{"formula": "α-cristobalite SiO2(101) surface with 4.9 single silanol groups per nm²", "case": "band of the antisymmetric C-H stretch of CH3 bonded to N (the higher in wavenumber of 2 such; 5 modes per cell) at the reacting site after the step O-SiMe3* + Sn(NMe2)4 → O-Sn(NMe2)3* + SiMe3(NMe2) (earlier: SiMe3(NMe2) binds at O-H and loses NMe2 as HNMe2), 1.6 nm² cell", "xc": "r2SCAN+rVV10", "remark": "such values missed their lab check in r2SCAN+rVV10; the product may have lower forms", "harmonic vibrational frequency (intensity-weighted average) [cm⁻¹]": 3105, "ν_anh (Morse estimate) [cm⁻¹]": 2973, "harmonic wavenumber with deuterium substituted for hydrogen [cm⁻¹]": 2300}